DFT (r2SCAN) gives the InGa₂AlO₆(110) surface [#15] an ionization potential of 6.96 eV. DFT (r2SCAN) predicts that Ta12Ge2C11 [P-3m1] has a Wulff-averaged surface energy of 1.10 J/m^2, a proportion of the equilibrium particle surface occupied by the dominant facet type of 50 %, a flatness of the equilibrium crystal shape of 2.78, an elongation of the equilibrium morphology of 1, a Wulff crystal sphericity of 0.71 and an energy of formation for a particle 5 nanometres in size of -0.470 eV atom⁻¹. r2SCAN+rVV10 gives HfSnO3 [R-3] a density ρ of 6.74 g cm⁻³, a ΔE vs. competing phases of 149 meV per atom and a crystal binding energy relative to isolated atoms of 6.50 eV atom⁻¹. hybrid DFT (HSE06) predicts that La₄W₅ReO₂₄ [#1] (no spin) has a cell volume per atom of 15.4 Å³/atom.